Fe migration by the interstitial mechanism in beta-Si3N4 (P63/m) (path: the lowest for long-range travel along one line, charge 0) was studied in PBEsol (remark: the supercell may bias an open shell's anisotropy; not checked against measurements), where its lowest principal value of the saddle's elastic dipole less the ground state's orientation average (positive if it expands the crystal) equals -1.3 eV, its middle principal value of the saddle's elastic dipole less the ground state's orientation average (positive if it expands the crystal) equals 1.7 eV and its highest principal value of the saddle's elastic dipole less the ground state's orientation average (positive if it expands the crystal) equals 8.1 eV.
The reaction MoO2Cl2 → MoO2Cl2* (between the inhibitors) at a full inhibitor layer of ethanol (bound by EtOH → C2H5O* + ½ H2; 5.7 per nm²), less one molecule per cell, on bare Ru(0001) (1.57 nm² cell) was studied in rev-vdW-DF2//r2SCAN+rVV10 (remark: not checked against measurements; the inhibitors move aside, over an unknown barrier), where its reaction energy (from the separated reactants to the adsorbed products) equals -1.93 eV.
An O atom (neighbours Ga at 1.86 Å (which has 4 O), Ga at 1.96 Å (5 O), Zn at 2.09 Å (4 O), In at 2.61 Å (5 O); 3.42 Å from the defect) at an O vacancy holding two H (charge +1; as H2; the missing O was bonded to 2 In and 1 Ga; nearest metals In at 2.1 Å, Ga at 2.3 Å, In at 3.0 Å, Ga at 3.7 Å and Ga at 3.8 Å) in InGaZnO4 with an amorphous structure was studied in LAK on r2SCAN geometries (remark: a learned potential made the glass; it may ionize in a larger cell; this form is never the stable one in HSE06), where its net s spin on the atom (in its PAW sphere) equals 0.008 electrons and its net p spin on the atom (in its PAW sphere) equals 0.034 electrons.
H2 adsorbed on a full inhibitor layer of ethanol (bound by EtOH → C2H5O* + ½ H2; 4.7 per nm²) on bare Cu(111) (1.48 nm² cell) was studied in r2SCAN+rVV10, where its shortest distance from the molecule's H to the surface's H equals 2.52 Å and its net Bader charge of the adsorbed molecule equals 0.00 e.
Within r2SCAN-D4//ωB97X-D3(BJ), the gas-phase dissociative electron attachment e⁻ + MoI4 → MoI3 + I⁻ (remark: not checked against measurements) is found to have a thermochemical threshold energy at 0 K of -0.53 eV.
Within r2SCAN, 1/2[1-11](110) slip in CoAl (cobalt aluminide) (Pm-3m, no. 221) (under 2% compressive biaxial strain in the plane) (remark: not checked against measurements) is found to have a unstable stacking fault energy (also relaxed sideways) of 1516 mJ/m² and a fraction of the slip at the energy's maximum (also relaxed sideways) of 0.5.
Within optB86b-vdW, a monolayer of SnS2 atop a polar Ga2Se3 monolayer isostructural with α-In2Se3 (1×1 on 1×1 cells, the polar layer strained to fit, the polar layer's dipole away from SnS2, which lies on its sixfold side) (remark: not checked against measurements) is found to have an interlayer binding energy of 20.68 meV/Å² and an interlayer spacing between the facing atomic planes of 3.030 Å.
β-Ga2O3 (C2/m) with substitutional Y_Ga at a concentration of 1.6×10²¹ cm⁻³ (4.17% of Ga sites) (periodic array of neutral dopants, site beside 6 O, at the undoped r2SCAN lattice, site symmetry m, no spin-orbit coupling) was studied in LAK on r2SCAN geometries (remark: not checked against measurements), where its band velocity relative to the undoped band's (corrected for the array's band folding, conduction band, at the level that one electron per dopant would reach) equals 1, its spectral weight kept by the unfolded band (conduction band, at the level that one electron per dopant would reach) equals 94 %, its share of the band on Y (conduction band, at the level that one electron per dopant would reach) equals 0.8 % and its share of the band on the replaced atom before doping (conduction band, at the level that one electron per dopant would reach) equals 2.1 %.